Calculated properties

GGA-PBEsol predicts that InCuGaF6 (space group P312) has a volume of 14 Å3/atom.

optB88-vdW predicts that CSe2 (space group P42/mnm) has a volume of 30 Å3/atom.

PET-MAD-S 1.6 (machine-learned potential) predicts that In4Al3P5As2 (space group R3m) (+1% uniaxial strain along [11-20]) has a volume of 24 Å3/atom.

PET-OMat-S (machine-learned potential) predicts that Hf3ZrC2S2 (space group P-3m1) has a volume of 15 Å3/atom.